DFT results

* Ta2WMn in P4/mmm: TASK density of states N(E) averaged over approximately EF ± 0.2 eV 0.502 states/eV per atom, Fermi velocity averaged over the Fermi surface 5.551 10⁵ m/s
* trigonal SrPb2Te3(11-20) slab in P-3m1, no. 164, film 11.5 angstroms in thickness: SOGGA electron affinity 3.43 eV
* tetragonal Y5Au4Al(101) slab in P4/mmm, no. 123, film 3.5 angstroms in thickness: r2SCAN average nearest-neighbor distance ⟨dNN⟩ 2.798 Å, film thickness (nucleus to nucleus) 3.389 Å, shortest interatomic contact 2.683 Å
* tetragonal TaPd in P4/nmm, no. 129, point defect Be_Pd, on 1 of 16 sublattice sites: PBEsol density of states N(E) averaged over approximately EF ± 0.4 eV 0.641 states/eV per atom
* Sc2FeRh5B2 in P4/mbm, Cu substituting for Rh (14-fold site), 1 in 20: MACE-MPA-0 (machine-learned potential) energy of substitution 1.26 eV
* ScFe2SiC in Cmcm: r2SCAN unit-cell parameter a 3.570 Å, b-axis lattice constant 10.21 Å, c lattice constant 6.565 Å, ρ_calc 5.462 g/cm^3, average nearest-neighbor distance ⟨dNN⟩ 1.990 Å, average nearest-neighbor distance around Si (CN = 6) 2.286 Å
* tetragonal TiVGe(100) slab in P4/nmm, no. 129, film 10.6 angstroms in thickness: r2SCAN+rVV10 density of states N(E) averaged over approximately EF ± 0.2 eV 0.837 states/eV per atom
* hexagonal Nb2Se3Te in P-6m2, no. 187, neutral point defect Te_Se (site 1 of 3), 36-atom cell, μi = μi(pure element): r2SCAN+D3(BJ) E_f 0.71 eV
* HfVO4 in P2/c, (010) surface, 5.1 Å film: HSE06 specific surface energy 0.64 J/m2
* Mn2NiO8 in P-3, sheet, 1 layer: r2SCAN (remark: doubtful: it includes the strain energy of another functional's geometry) formation energy -1.15 eV per atom
* WMo3Se5Te3 in Pm, neutral W-on-Te antisite (site 3 of 3), 24-atom cell: r2SCAN+rVV10 average outward breathing displacement of the defect's nearest neighbours -0.077 Å, largest atomic shift in the host crystal 0.108 Å
* tetragonal Cs2NaLaBr5Cl in I4mm, no. 107: SevenNet-l3i5+D3(BJ) (machine-learned potential) formation energy -2.13 eV per atom
* HfB12 in Fm-3m, (001) surface, 11.0 Å film: HSE06 density of states N(E) averaged over approximately EF ± 0.2 eV 0.114 states/eV per atom
* monoclinic In2GaAlSe6(001) slab in C2/c, no. 15, film 7.9 angstroms in thickness: r2SCAN electron affinity 4.24 eV
* cubic TaNbMoMn in F-43m, no. 216: r2SCAN unit-cell parameter a 6.279 Å, ρ_calc 11.40 g/cm^3, average nearest-neighbor distance ⟨dNN⟩ 2.719 Å, shortest interatomic contact 2.719 Å
* orthorhombic IrPTe(001) slab in Pbca, no. 61, film 12.2 angstroms in thickness: rev-vdW-DF2 calculated band gap Eg 0.56 eV
* triclinic Li2ZnSiSeSTe2 in P1, no. 1: LDA calculated band gap Eg 1.29 eV
* trigonal Cd2ZnSe3(10-10) slab in P31m, no. 157, film 12.6 angstroms in thickness: HISS electron affinity 3.97 eV
* hexagonal HfAuZn4 in P6/mmm, no. 191, neutral point defect Au_Hf, 36-atom cell, μi = μi(pure element): r2SCAN E_f 1.45 eV
* CaRh3Ge2 in P6/mmm: optB88-vdW volume 17.7 Å3/atom
* PtNi2, (010) film, about 11 Å thick: LDA work function φ 5.51 eV
* cubic MgFeIr2 in Fm-3m, no. 225: PBEsol magnetic moment per atom 1.02 Bohr magnetons per atom
* monoclinic ScCuSe2(100) slab in C2/m, no. 12, film 12.5 angstroms in thickness: r2SCAN electron affinity 4.18 eV
* delafossite CuGaO2 in R-3m, (10-10) surface, 6.0 Å film: LDA (remark: doubtful: it includes the strain energy of another functional's geometry) specific surface energy 1.87 J/m2